First-principles data

Zn5S3Se2 (space group Cm), neutral S vacancy (site 3 of 3), 30-atom cell by GGA-PBEsol => mean outward relaxation of the nearest neighbours around the defect -0.223 Å, max. displacement of host atoms 0.537 Å
ZrRuP (space group Pnma), (010) surface, 5.8 Å film by vdW-DF-C09 => E_vac − EF 3.92 eV